DFT results

Q: What does OFR2 give for a neutral Ca-on-Rh antisite defect in Ca₂RhIn₃ (R3̄m) (24-atom simulation cell, with respect to the elemental phases) (remark: doubtful: it includes the strain energy of another functional's geometry)?
A: The formation energy E_f is 0.48 eV.

Task: estimate the PET-OMat-S (machine-learned potential) result for a Cr-on-Ti substitution in NiAs-type titanium monoselenide (on 1 of 18 sublattice sites).
Answer: ΔE_sub 1.78 eV

Task: estimate the PBEsol result for a F-on-N substitution in pyrite-type SiN₂ (on 1 of 16 sublattice sites).
Answer: ΔE_sub 0.07 eV

Q: What does BEEF-vdW give for a Zn-on-Cu substitution (site 1 of 2) in Cu₂NiSnO₄ (P2/m) (on 1 of 8 sublattice sites) (remark: doubtful: the moment doesn't fit the electron count, so bands are partly filled on this k-mesh)?
A: The total magnetic moment per cell is 7.722 Bohr magnetons and the largest single-site spin moment (m_max) is 1.512 Bohr magnetons.

Q: What does r2SCAN give for Ag₄CuS₂(0001) (R3̄m) (21.3 Å thick film)?
A: The E_vac − EF is 4.63 eV.

Task: estimate the HSE06 result for the neutral Sc self-interstitial in Y₂Sc₃InN₆ (Pmm2) (24-atom host supercell).
Answer: calculated widest band gap in the vicinity of the Fermi level 0.624 eV and calculated HOMO-LUMO energy gap ΔEHL 0.000 eV

Task: estimate the mBEEF result for CdHg₄SSe₄(100) (Imm2) (8.6 Å thick film) (remark: doubtful: it includes the strain energy of another functional's geometry).
Answer: γ_surf 0.15 J m⁻²

Task: estimate the r2SCAN+rVV10 result for a Cu-on-Ni substitution in K₂PdNiH₆ (P3̄m1) (on 1 of 6 sublattice sites) (remark: doubtful: it includes the strain energy of another functional's geometry).
Answer: ΔE_sub 0.89 eV